Computed values

| Crystal | Symmetry | Case | Method | Remark | Result |
|---|---|---|---|---|---|
| ZrPt2Se3Te3 | Cm | In substituting for Pt (6-fold site), 16.7% In | vdW-DF2 | - | density of states within about 0.4 eV of the Fermi energy 0.311 states/eV per atom |
| molybdenum mononitride (MoN) | P6$_3$/mmc | neutral vacant molybdenum site (VMo) (site 2 of 2), 32-atom cell | DFT-r2SCAN | doubtful: the average over energy may be far from the value at the Fermi level itself, and can even change the other way | density of states within about 0.4 eV of the Fermi energy 0.383 states/eV per atom |
| WSiC$_2$ | R3m | boron substitutional on carbon (BC) (4-fold site), 1 in 14 | DFT-PBE | - | density of states within about 0.4 eV of the Fermi energy 0.403 states/eV per atom |
| PtNiPd$_6$Ge$_4$Si$_4$ | Cm | - | LAK | - | density of states within about 0.4 eV of the Fermi energy 0.249 states/eV per atom |
| Pb$_3$CuZr$_5$ | P6$_3$/mcm | - | DFT-r2SCAN | - | density of states within about 0.4 eV of the Fermi energy 0.719 states/eV per atom |
| ordered Sn$_{0.4}$Si$_{0.1}$Ge$_{0.5}$ | R3m | - | DFT-PBEsol | - | density of states within about 0.4 eV of the Fermi energy 0.140 states/eV per atom |
| MoTaS$_3$Se | P3m1 | - | PBE+D3(BJ) | doubtful | density of states within about 0.4 eV of the Fermi energy 0.353 states/eV per atom |
| CrWN$_2$ | R3 | - | DFT-PBEsol | - | density of states within about 0.4 eV of the Fermi energy 0.671 states/eV per atom |
| SnSi7 | P3m1 | - | rSCAN | - | density of states within about 0.4 eV of the Fermi energy 0.072 states/eV per atom |
| IrWO$_4$ | Cmmm | neutral hydrogen interstitial defect (H$_{\mathrm{i}}$), 24-atom cell | DFT-PBE | - | density of states within about 0.4 eV of the Fermi energy 0.272 states/eV per atom |
| InPd$_5$P | P4/mmm | selenium substitutional on phosphorus (SeP), 1 in 4 | DFT-r2SCAN | - | density of states within about 0.4 eV of the Fermi energy 0.250 states/eV per atom |
| Mo$_2$WC$_3$ | P-6m2 | neutral vacant tungsten site (VW), 24-atom cell | optB88-vdW | - | density of states within about 0.4 eV of the Fermi energy 0.310 states/eV per atom |
| A15 PtNb$_3$ | - | neutral vacant platinum site (VPt), 32-atom cell | DFT (LDA) | - | density of states within about 0.4 eV of the Fermi energy 1.103 states/eV per atom |
| Ru$_2$CaPbO$_6$ | I-42m | - | DFT-PBE | - | density of states within about 0.4 eV of the Fermi energy 0.562 states/eV per atom; spin polarization near the Fermi level -31.93 %; maximum local spin moment 1.187 μB |
| SnCdSb$_2$ | R3m | - | rSCAN | - | density of states within about 0.4 eV of the Fermi energy 0.195 states/eV per atom |
| Ge5Si3C2 | Cm | - | DFT-r2SCAN | - | density of states within about 0.4 eV of the Fermi energy 0.064 states/eV per atom |
| MoNbN$_2$ | Pmm2 | neutral nitrogen self-interstitial (N$_{\mathrm{i}}$), 32-atom cell | DFT-r2SCAN | - | density of states within about 0.4 eV of the Fermi energy 0.341 states/eV per atom |
| Sn$_3$Cu$_2$Au | Cm | - | DFT-PBEsol | - | density of states within about 0.4 eV of the Fermi energy 0.379 states/eV per atom |
| Fe3Co2Pd | P4/mmm | - | DFT-PBE | - | density of states within about 0.4 eV of the Fermi energy 0.790 states/eV per atom; spin polarization near the Fermi level -58.48 %; maximum local spin moment 2.883 μB |
| ordered Cd$_{0.5}$Zn$_{0.5}$O | P4/mmm | - | DFT-PBE | - | density of states within about 0.4 eV of the Fermi energy 0.039 states/eV per atom |
| PtPd$_3$Ge$_2$Si$_2$ | Pm | - | DFT-PBE | - | density of states within about 0.4 eV of the Fermi energy 0.259 states/eV per atom |
| tetragonal tungsten silicide | I4/mmm | under -3.6% of biaxial strain in the (001) plane | RPBE | - | density of states within about 0.4 eV of the Fermi energy 0.170 states/eV per atom |
| C15 HfZn2 | Fd-3m | Au substituting for Zn, 1 in 16 | DFT-PBE | - | density of states within about 0.4 eV of the Fermi energy 0.913 states/eV per atom |
| manganese disulphide (MnS$_2$) | Pa-3 | neutral vacant manganese site (VMn), 24-atom cell | DFT-PBEsol | - | density of states within about 0.4 eV of the Fermi energy 0.610 states/eV per atom; spin polarization near the Fermi level -82.56 %; net spin magnetisation per cell 8.999 μB; maximum local spin moment 1.438 μB |
| NbTaCS$_2$ | - | sheet | DFT-PBEsol | - | density of states within about 0.4 eV of the Fermi energy 0.258 states/eV per atom; E$_{mix}$ (reference: Nb$_2$CS$_2$ and Ta$_2$CS$_2$ sheets of the same type) -2.326 meV per atom |
| MoNbSe$_4$ | P-6m2 | tellurium substitutional on selenium (TeSe) (next to 3 Nb), 1 in 16 | PBE+D3(BJ) | - | density of states within about 0.4 eV of the Fermi energy 0.401 states/eV per atom |
| Mo$_2$WNbSe$_8$ | Pmm2 | antimony substitutional on selenium (SbSe) (site 1 of 4), 1 in 16 | DFT (LDA) | - | density of states within about 0.4 eV of the Fermi energy 0.301 states/eV per atom |
| Ti$_4$CN | Cmmm | molybdenum substitutional on titanium (MoTi) (next to 2 C and 1 N), 1 in 16 | DFT-PBE | - | density of states within about 0.4 eV of the Fermi energy 0.534 states/eV per atom |
| SnSi3Ge4 | P3m1 | Al substituting for Sn, 1 in 4 | DFT (LDA) | - | density of states within about 0.4 eV of the Fermi energy 0.080 states/eV per atom |
| Co$_2$CeSi$_2$ | I4/mmm | neutral vacant cerium site (VCe), 25-atom cell | DFT-r2SCAN | - | density of states within about 0.4 eV of the Fermi energy 0.997 states/eV per atom |
| ordered In$_{0.5}$Ga$_{0.25}$Al$_{0.25}$Sb | P3m1 | neutral vacant indium site (VIn) (site 2 of 2), 32-atom cell | DFT-PBE | - | density of states within about 0.4 eV of the Fermi energy 0.281 states/eV per atom |
| NiMnP | P-62m | - | DFT-PBEsol | - | density of states within about 0.4 eV of the Fermi energy 0.646 states/eV per atom; spin polarization near the Fermi level -47.37 %; maximum local spin moment 2.150 μB |